{"formula": "dissociation of adsorbed CF2O into adsorbed CF2 and O on Ir(100)", "xc": "harmonic transition-state theory on r2SCAN+rVV10//rev-vdW-DF2", "remark": "the same calculation in rev-vdW-DF2 missed its lab check on barriers", "base-10 logarithm of the forward reaction rate constant in s⁻¹ at 200 °C": 7.3, "base-10 logarithm of the forward reaction rate constant in s⁻¹ at 300 °C": 8.2, "base-10 logarithm of the forward reaction rate constant in s⁻¹ at 400 °C": 8.9, "log10 of the backward rate constant in site⁻¹ s⁻¹ at 300 °C and unit coverages": 5.5, "log10 of the reaction probability per incident gas molecule at 300 °C": -1.2}
{"formula": "surface step Rh(CH2CHCH2)(CO)2* + H* → Rh(CO)2* + CH3CHCH2* on the (100) face of rhodium", "xc": "harmonic transition-state theory on rev-vdW-DF2", "remark": "this method missed its lab check on barriers; the saddle is only one stage's, and another may be higher; DFT didn't follow the whole path", "log10 of the forward rate constant in s⁻¹ at 200 °C, per site at unit coverages": 5.1, "log10 of the forward rate constant in s⁻¹ at 300 °C, per site at unit coverages": 6.6, "log10 of the forward rate constant in s⁻¹ at 400 °C, per site at unit coverages": 7.6, "log10 of the backward rate constant in site⁻¹ s⁻¹ at 300 °C and unit coverages": 7.0}